Simulation summary

compound & space group & case & method & remark & result \\
\hline
Zn3CdS4(100) surface & Pmn21, orthorhombic & 9.6 Å film & PBEsol & - & conduction band minimum below the vacuum level 3.9 eV \\
Ga3As2Sb(10-10) surface & P31m, trigonal & 6.2 Å film & rSCAN & - & conduction band minimum below the vacuum level 4.6 eV \\
PtCoFe4Ni6 & P1, triclinic & - & PBEsol & - & formation energy from the elements 0.0 eV per atom \\
BiRhCa(110) surface & Pnma, orthorhombic & 7.9 Å film & HSEsol & doubtful: it includes the strain energy of another functional's geometry & surface energy 1.1 J/m^2 \\